First-principles data

| formula | case | method | remark | Ti 2p3/2 XPS peak position on a Fermi-referenced binding-energy scale calibrated with one measured line [eV] |
|---|---|---|---|---|
| bare TiSi2 (001) substrate (C54 phase) | surface Ti atom (bonded to 8 Si, and to C of the adsorbate; level with the adsorbate-free surface's top heavy atom; one of 2 alike) beside intact adsorbed C2H4, adsorbed at an areal density of 0.64/nm² | PBEsol ΔSCF on r2SCAN+rVV10 geometries | its lab check passed, but had no case like this; the thin slab distorts; the surface is metastable, as it has a lower form; its calibration, in a metal, may not carry over | 453.72 |
| bare TiN(100) surface | surface Ti atom (bonded to 5 N, and to O of the adsorbate; 0.1 Å below the adsorbate-free surface's top heavy atom; one of 3 alike) beside intact adsorbed tricarbonyl(2,3-dimethylbutadiene)ruthenium, adsorbed at an areal density of 0.86/nm² | r2SCAN ΔSCF on r2SCAN+rVV10 geometries | its lab check passed, but had no case like this; its calibration, in a metal, may not carry over | 454.94 |